Computed values

When a Zn atom (bonded to 4 O at 1.86 to 2.04 Å) in low-density amorphous InGaZnO4 (5.53 g/cm³) (defect-free, quenched sample 8) is calculated with DFT-r2SCAN (remark: such values missed their lab check; a learned potential made the glass), the quadrupole coupling C_Q of ⁶⁷Zn is -27.3 MHz and the field-gradient asymmetry η is 0.64.

When a Zn atom (bonded to 4 O; 3.52 Å from the defect) at interstitial H (charge -1; as a hydroxyl; nearest metals Zn at 2.4 Å, Zn at 2.6 Å, Zn at 2.6 Å, Ga at 2.7 Å and In at 2.7 Å) in In-Ga-Zn oxide (amorphous, 1:1:4 metal atomic ratio) is calculated with HSE06 on r2SCAN geometries (remark: such values missed their lab check; a learned potential made the glass; the structure isn't a minimum in HSE06; it may ionize in a larger cell; metals trap two of the electrons, and in HSE06 such forms are almost never as stable as charge +1), the quadrupole coupling C_Q of ⁶⁷Zn is 13.5 MHz.

When a Zn atom (bonded to 4 O; 3.79 Å from the defect) at an O vacancy holding one H (charge -1; as H on metal; the missing O was bonded to 1 In and 3 Zn; nearest metals Zn at 2.0 Å, Zn at 2.1 Å, Zn at 2.4 Å, In at 2.5 Å and Zn at 3.1 Å) in amorphous oxide of In and Zn in the atomic ratio 1:3 is calculated with DFT-r2SCAN (remark: such values missed their lab check; a learned potential made the glass; it may ionize in a larger cell; metals trap two of the electrons, and in HSE06 such forms are almost never as stable as charge +1; includes a lasting rearrangement of the glass), the quadrupole coupling C_Q of ⁶⁷Zn is 14.1 MHz and the field-gradient asymmetry η is 0.75.